crystal, symmetry, system, theory, result
tetragonal Nb2Cu (100), I4/mcm, 12.5 Å slab, GGA-PBEsol, N(E) within ~0.2 eV of EF 1.051 states/eV per atom
Hf6Sn2Ge, P-62m, "(10-10) surface, 19.6 Å film", HSE, N(E) within ~0.2 eV of EF 0.419 states/eV per atom
monoclinic ScHf2Zn9 (100), C2/m, 12.5 Å slab, r²SCAN, N(E) within ~0.2 eV of EF 0.580 states/eV per atom
Mn4FeAl5, P4/mmm, "(110) surface, 7.9 Å film", GGA-PBEsol, N(E) within ~0.2 eV of EF 0.854 states/eV per atom; spin polarisation of the electronic states near the Fermi level -18.65 %; maximum atom-resolved spin moment 2.842 Bohr magnetons